DFT results

With harmonic transition-state theory on r2SCAN+rVV10//rev-vdW-DF2, we obtain for the reaction Rh(CH2CHCH2)(CO)2* → Rh(CO)2* + CH2CHCH2* on Si-terminated MnP-type RhSi(011) (axes b < a < c) precovered with 12.6 Si per nm² (1.58 nm² cell) (remark: the same calculation in rev-vdW-DF2 missed its lab check on clean surfaces' barriers; an adsorbed state may be short-lived; the search may have missed a lower arrangement of the layer; may be too fast, as any rise to the separated fragments isn't counted) a lg(k_fwd/s⁻¹) at 200 °C of 10.5, a lg(k_fwd/s⁻¹) at 300 °C of 11.1 and a lg(k_fwd/s⁻¹) at 400 °C of 11.6.
With r2SCAN+rVV10, we obtain for tetragonal (P42/nmc) ZrO2 with Mg on 3.12% of the cation sites and Ta on 6.25% of the cation sites (stress-free, one quasi-random Zr29Ta2MgO64 cell) (remark: this method missed its lab check) a total energy relative to the ferroelectric orthorhombic phase (Pca21) of 26.7 meV per formula unit.